{"formula": "gas-phase reaction InEt3 → InHEt2 + C2H4", "xc": "CCSD(T)//PBE0-D3(BJ)", "remark": "not checked against measurements", "reaction enthalpy at 298 K [kJ/mol]": 97.3}
{"formula": "gas-phase reaction Hf(N(CH3)2)3Cp + Si(OH)(NH2)3 → Hf(OSi(NH2)3)(N(CH3)2)3 + CpH", "case": "second reactant: a molecular model of a silanol on nitride; surface modeled: silicon nitride", "xc": "PW6B95-D3(BJ)//ωB97X-D3(BJ)", "remark": "not checked against measurements; the new group bends back onto the metal, which a surface may not allow", "reaction enthalpy at 298 K [kJ/mol]": -7.3}